compound  space group  method  result
Cu6Zn5Si  Cmmm  r2SCAN  unscreened free-carrier plasma energy ħω_p 7.82 eV; minimum unscreened plasma energy over polarizations 7.23 eV; first (lowest) plasmon energy 14.24 eV; −ε1/ε2 at 633 nm 0.51; solar absorptance αs (opaque) 26 %; visible transmittance T_vis at a film thickness of 10 nm 27 %
orthorhombic NiGe  Pnma  r2SCAN  unscreened free-carrier plasma energy ħω_p 5.13 eV; minimum unscreened plasma energy over polarizations 4.61 eV; first (lowest) plasmon energy 19.00 eV; solar absorptance αs (opaque) 44 %; visible transmittance T_vis at a film thickness of 10 nm 21 %; width of the photon-energy range with hyperbolic dispersion 0.00 eV
Y₃RhPt₂Zn₂In  Amm2, #38  r2SCAN  unscreened free-carrier plasma energy ħω_p 3.55 eV; minimum unscreened plasma energy over polarizations 2.92 eV; first (lowest) plasmon energy 13.49 eV; −ε1/ε2 at 633 nm 0.31; solar absorptance αs (opaque) 40 %; visible transmittance T_vis at a film thickness of 10 nm 36 %
InNb₄S₈  P6₃/mmc, #194  r2SCAN  unscreened free-carrier plasma energy ħω_p 2.06 eV; minimum unscreened plasma energy over polarizations 1.95 eV; first (lowest) plasmon energy 20.45 eV; solar absorptance αs (opaque) 68 %; visible transmittance T_vis at a film thickness of 10 nm 45 %; width of the photon-energy range with hyperbolic dispersion 0.00 eV